In2AlN2As in P3m1
functional: PBE+D4
remark: without LO-TO splitting
ω_max(Γ): 581 cm^-1

Ir2Pd in I4/mmm, -1.6% biaxial strain in the (001) plane
functional: PBEsol
remark: without LO-TO splitting
ω_max(Γ): 196 cm^-1

PbSnSSe in Pmm2
functional: r2SCAN
remark: without LO-TO splitting
ω_max(Γ): 176 cm^-1

ScGaN₂ in R3̄m, -0.5% biaxial strain in the (10-10) plane
functional: PBE
remark: without LO-TO splitting
ω_max(Γ): 625 cm^-1

half-Heusler YNiBi in F4̄3m, +1.5% biaxial strain in the (001) plane
functional: revPBE
remark: without LO-TO splitting
ω_max(Γ): 169 cm^-1

ScYAl₂N₄ in P4̄2m
functional: PET-OMAD-S+D3(BJ) (machine-learned potential)
remark: without LO-TO splitting
ω_max(Γ): 666 cm^-1

W₃MoS₈ in P6̄m2, -1.2% uniaxial strain along [0001]
functional: PBE+D3(BJ)
remark: without LO-TO splitting
ω_max(Γ): 468 cm^-1

CaF2-type NiSi₂, -2.25% uniaxial strain along [110]
functional: GFN1-xTB (tight binding)
remark: without LO-TO splitting
ω_max(Γ): 230 cm^-1

Ta₂SnTiO₈ in I4̄2m
functional: PBE
remark: without LO-TO splitting
ω_max(Γ): 764 cm^-1

InGaPAs in P3m1, -2.4% biaxial strain in the (0001) plane
functional: MACE-MPA-0 (machine-learned potential)
remark: without LO-TO splitting
ω_max(Γ): 305 cm^-1

MgCdTe₂ in I4̄2d, +1% uniaxial strain along [001]
functional: PBEsol
remark: without LO-TO splitting
ω_max(Γ): 256 cm^-1

Pd₄GeSi in P6̄m2
functional: PET-OMat-S (machine-learned potential)
remark: without LO-TO splitting
ω_max(Γ): 288 cm^-1